r2SCAN+rVV10 predicts that orthorhombic VCuCs2Se4 (space group Fddd, No. 70) has a Cs 5p orbital occupancy per atom of 6.0, a normalized first moment of the occupied Cs 5p projected density of states about the VBM of -8.23 eV, a Cu 3d orbital occupancy per atom of 9.6, a normalized first moment of the occupied Cu 3d projected density of states about the VBM of -2.16 eV, a V 3d orbital occupancy per atom of 3.8 and a normalized first moment of the occupied V 3d projected density of states about the VBM of -2.33 eV.